DFT results

With r2SCAN+rVV10, we obtain for As at the Te position (AsTe) (site 1 of 5) in tetragonal SnPb6Se2Te5 (No. 107) (20% As-doped) (remark: doubtful) a total spin moment m_s of the cell of 0.226 μB and a maximum site-projected spin moment of 0.140 μB.